Computed values

With DFT-r2SCAN, we obtain for RbMg2Zn2P3 (R-3m) a mean atoms-in-molecules (AIM) basin volume for Rb of 28.5 Å^3, a mean atoms-in-molecules (AIM) basin volume for Mg of 6.5 Å^3, a mean atoms-in-molecules (AIM) basin volume for Zn of 15.7 Å^3 and a mean atoms-in-molecules (AIM) basin volume for P of 35.4 Å^3.

Calculations on CdPrSbO (P4/nmm) with r2SCAN shifted to the HSE06 gap yield a RI (long-wavelength limit) of 3.25, a high-frequency dielectric constant of 10.6, a real part of the complex refractive index at 589 nm of 4.06, a long-wavelength Δn of 0.008, an optical birefringence at 589 nm of 0.364 and an E_onset (direct absorption, α = 1/μm) of 2.08 eV.

Calculations on Al5CoV (P4/mmm) with DFT-r2SCAN yield a mean Bader charge on vanadium atoms of 0.43 e, a mean Bader charge on cobalt atoms of -3.90 e and a mean Bader charge on aluminum atoms of 0.69 e.

Calculations on Y2IrPt3Si4 (P-4m2) with DFT-r2SCAN yield a volume-normalized absorption cross section of a small nanosphere in water (400–700 nm) of 16 μm²/μm³ and a volume-normalized absorption cross section of a small nanosphere in water (700–1350 nm) of 7.5 μm²/μm³.

Calculations on Ni5GeTe2 (I4/mmm) with r2SCAN+rVV10 yield an atomic volume of 16 Å^3/atom.

Calculations on SnSiSe3 (P21/c) with r2SCAN+rVV10 yield an in-plane electron mass of 0.60 mₑ, an electron DOS effective mass of 1.8 mₑ, a 300 K effective density of conduction-band states N_C of 5.9e+19 cm^-3, an energy difference between the first and second conduction bands of 0.01 eV, a m_h of 0.85 mₑ and an intralayer hole effective mass of 0.62 mₑ.

Calculations on Rh3LaSi7 (R-3c) with DFT-r2SCAN yield an ω_p of 1.18 eV, a r.m.s. Fermi speed of 3.03 ×10⁵ m/s, a ρλ of 113 ×10⁻¹⁶ Ω m², a minimum plasma frequency of 0.93 eV, a ħω_p (max) of 1.29 eV and a resistivity scaling figure of merit ρλ for the best axis of 98.2 ×10⁻¹⁶ Ω m².

With DFT-r2SCAN, we obtain for Co3La2 (Fdd2) an ω_p of 1.53 eV, a r.m.s. Fermi speed of 2.08 ×10⁵ m/s, a ρλ of 50.2 ×10⁻¹⁶ Ω m², a minimum plasma frequency of 1.43 eV, a ħω_p (max) of 1.67 eV and a resistivity scaling figure of merit ρλ for the best axis of 45.9 ×10⁻¹⁶ Ω m².

With r2SCAN+rVV10, we obtain for Y2MnFeCl2 (P3m1) a shortest Mn–Fe distance of 2.23 Å and a shortest Y–Cl distance of 2.79 Å.

With r2SCAN+rVV10, we obtain for Bi3InTe4 (I4/mmm) a real part of the dielectric constant at a wavelength of 633 nm of -13 and an imaginary part of the dielectric function at 633 nm of 19.

Calculations on MnAgTe2 (P21/m) with r2SCAN+rVV10 yield an Ag 4d projected DOS at the Fermi level (states/eV per Ag atom) of 0.075, a Mn 3d projected DOS at the Fermi level (states/eV per Mn atom) of 0.22, a Te 5s projected DOS at the Fermi level (states/eV per Te atom) of 0.008 and a Te 5p projected DOS at the Fermi level (states/eV per Te atom) of 0.59.

With r2SCAN+U, we obtain for CrK2Cl3F (Immm) a mean Bader charge on potassium atoms of 0.86 e, a mean Bader charge on chromium atoms of 1.51 e, a mean Bader charge on chlorine atoms of -0.81 e and a mean Bader charge on fluorine atoms of -0.81 e.